{"compound": "AuCu3-type UAl3", "system": "Al-site Si, substitution level 1/24", "method": "r2SCAN", "remark": "not the ground state", "near-Fermi-level density of states (DOS, window half-width ≈ 0.4 eV) [states/eV per atom]": 0.721, "DOS spin polarization near E_F [%]": 39.06, "highest spin moment of any atom [μ_B]": 2.250}